Calculated properties

| Compound | Symmetry | System | Method | Result |
|---|---|---|---|---|
| (11-20) Mg2CdZnO4 surface | No. 156 | 8.4 Å thick layer | DFT (PBE) | CBM depth below vacuum 4.1 eV |
| (11-20) Ge3Si surface | No. 156 | d_slab = 9.9 Å, hydrogen termination | PET-OMat-S (machine-learned potential) | E_surf with the bulk solid and H2 molecules as reference states 0.206 J/m^2 |